Calculated properties

Formula  Symmetry  Method  Remark  Result
Cr on AlAs(001)  -  r2SCAN with HSE06 band edges  this method failed a lab check: a barrier's change between two contacts on one III–V crystal; this method failed a lab check: a barrier's change between two nitrides or other such compounds on Si or Ge  Schottky barrier height for electrons 0.800 eV; Schottky barrier height for holes 1.19 eV
bismuth magnesium nickel oxide (BiMgNi₂O₆)  R3  r2SCAN+rVV10  the magnetic order is undecided  maximum on-site magnetic moment 1.31 μ_B; saturation magnetic polarisation J_s 0.33 T; abs(P(E_F)) 100 %; E(lowest non-FM order) − E(FM) 4 meV per magnetic atom
CoSi3 on amorphous HfO2  -  r2SCAN with HSE06 band edges  a learned potential made the glass; doubtful  Schottky barrier height for holes 4.03 eV
stack with a mixed oxide of aluminum (75%) and barium (25%) between amorphous SiO₂ and amorphous HfO₂  -  r²SCAN  a learned potential made the glass  extra thickness 2.22 Å; ΔE per cation vs. crystalline oxide -0.260 eV